DFT results

formula, space group, case, functional, remark, result
β-Mn-type Mo3Al2C, -, "(001)-oriented surface, t_film = 6.8 Å", r2SCAN+SOC, -, work function Φ 4.31 eV
FrLi2As, "Pmmn, No. 59", -, r2SCAN meta-GGA, -, V/N 27.7 Å^3/atom
ordered Hf0.75Ti0.25O2, "P-43m, No. 215", "point defect P_O (3-fold site), 1/16 substitution", r2SCAN meta-GGA, -, net magnetic moment of the simulation cell (spin only) 0.999 μB; largest single-site spin moment (m_max) 0.304 μB
BiO2, "C2/c, No. 15", "(110)-oriented surface, t_film = 15.4 Å", r2SCAN meta-GGA, -, γ_surf 1.03 J m-2
MgBi4O8, "P1, No. 1", "point defect As_Bi (site 3 of 4), 1/8 substitution", DFT-LDA, -, computed maximum gap around the Fermi energy 1.232 eV; computed energy gap between occupied and unoccupied states 0.904 eV
Y3ScIr4, "P4/mmm, No. 123", "neutral point defect V_Sc, 32-site supercell, all Δμ = 0 relative to the elemental phases", DFT (PBEsol), doubtful, formation energy 4.81 eV
V8Sn, "I4/mmm, No. 139", -, DFT (PBEsol), -, heat of formation -0.03 eV per atom
U2N3, "P-3m1, No. 164", "(0001)-oriented surface, t_film = 5.7 Å", MS1, -, work function Φ 3.77 eV
ZnInNO, Pca21, -, HSE06 hybrid DFT, -, lattice parameter a 5.886 Å; b 6.813 Å; unit cell dimension c 5.470 Å; density ρ 6.365 g/cm³; mean NN distance 2.024 Å; minimum interatomic distance 1.977 Å
Cd3S2Te, "Imm2, No. 44", "(010)-oriented surface, t_film = 12.8 Å", r2SCAN meta-GGA, -, γ_surf 0.45 J m-2
tetragonal antiperovskite Li2HOCl, -, "ultrathin sheet, N = 2 layers", r2SCAN+rVV10, doubtful, VBM depth below vacuum 8.94 eV
Zr3SiS8, "P-3m1, No. 164", -, DFT-LDA, -, incompressibility 48 GPa